amorphous InGaZnO$_4$ with a low mass density of 5.24 g cm⁻³, O atom (neighbours Ga at 1.82 Å (which has 3 O), Zn at 1.89 Å (4 O), Zn at 1.94 Å (4 O); 2.87 Å from the defect) at interstitial H (charge -1; as H on metal; nearest metals Ga at 1.6 Å, Zn at 3.1 Å, Zn at 3.2 Å, Ga at 3.2 Å and Zn at 3.3 Å)
functional: LAK ΔSCF on r²SCAN geometries
remark: not checked against measurements; a learned potential made the glass; usually not the lowest form at this charge; without the cell's charged background, about 0.2 eV higher per unit of positive charge
O 1s binding energy relative to the average for oxygen in the defect-free film: -0.64 eV